triclinic AuN2Te (P-1), hole transport / r2SCAN+SOC (remark: The undoped crystal's own electrons and holes change the coefficient by 10 μV/K or more up to 10¹⁸ per cm³ at 600 K and up to 10¹⁹ at 900 K, and the second set's often at heavier doping and lower temperature too. Those values hang on the gap, and on giving electrons and holes the same relaxation time. r2SCAN usually makes a gap too narrow. HSE06 gives these bands a gap of 1.13 eV) / highest power factor over relaxation time (300 K) 6.6 ×10¹⁰ W/(m K² s) / highest power factor over relaxation time (600 K) 13 ×10¹⁰ W/(m K² s) / highest power factor over relaxation time (900 K) 19 ×10¹⁰ W/(m K² s)
triclinic W2CoLi2O8 (P-1) / r2SCAN+U / isochoric specific heat at 298 K 0.419 J/(g K)
beta-copper(I) tetrachloroaluminate / r2SCAN+rVV10 and r2SCAN / electron Frohlich coupling 1.60 / electron polaron binding 47 meV / electron polaron mass 0.55 m_e / hole Frohlich coupling 7.77 / mean longitudinal polar phonon 29 meV
monoclinic VHfSi2O7 (C2), for T = 600 K / r2SCAN+U / frequency below which heat is carried (50%) 63 cm-1 / frequency below which heat is carried (90%) 250 cm-1
rhombohedral InScS2 (R-3m) / DFT (r2SCAN) (remark: has imaginary modes) / most imaginary phonon frequency -38 cm-1 / highest phonon frequency 363 cm-1 / highest longitudinal phonon frequency at gamma 363 cm-1
PdPt3Se8 (R-3m), electrons / r2SCAN+SOC (remark: The undoped crystal's own electrons and holes change the coefficient by 10 μV/K or more up to 10²⁰ per cm³ at 300 K, up to 10²⁰ at 600 K and up to 10²⁰ at 900 K, and the second set's often at heavier doping and lower temperature too. Those values hang on the overlap, and on giving electrons and holes the same relaxation time. r2SCAN can close a real gap. HSE06 gives these bands a gap of 0.06 eV) / highest power factor over relaxation time (300 K) 4.9 ×10¹⁰ W/(m K² s) / highest power factor over relaxation time (600 K) 15 ×10¹⁰ W/(m K² s) / highest power factor over relaxation time (900 K) 31 ×10¹⁰ W/(m K² s)
tetragonal gallium(III) arsenide (P42/mnm), mobile electrons / r2SCAN+SOC (remark: The undoped crystal's own electrons and holes change the coefficient by 10 μV/K or more up to 10¹⁸ per cm³ at 900 K, and the second set's often at heavier doping and lower temperature too. Those values hang on the gap, and on giving electrons and holes the same relaxation time. r2SCAN usually makes a gap too narrow. HSE06 gives these bands a gap of 1.24 eV) / Seebeck coefficient at 600 K (doping 1e+18 per cm³) -470 μV/K / Seebeck coefficient at 600 K (doping 1e+19 per cm³) -276 μV/K / Seebeck coefficient at 600 K (doping 1e+20 per cm³) -118 μV/K
monoclinic Ge3Te2Se (C2/m), hole transport / HSE06+SOC / highest power factor over relaxation time (300 K) 38 ×10¹⁰ W/(m K² s) / highest power factor over relaxation time (600 K) 96 ×10¹⁰ W/(m K² s) / highest power factor over relaxation time (900 K) 150 ×10¹⁰ W/(m K² s)